Simulation summary

When CsIn4I5 (R-3m) is calculated with r²SCAN+rVV10, the volume is 43.6 Å³ per atom.

When GdNiZn (P-62m) is calculated with DFT-PBE, the net moment is 0.00 μB per atom.

We ran DFT-HSE06 on SrEu2Cl6 (I4/mmm) and found that its band gap by HSE06 is 3.78 eV.

When LaS₂Tl (R3̄m) is calculated with r²SCAN+rVV10, the net moment is 0.00 μB per atom.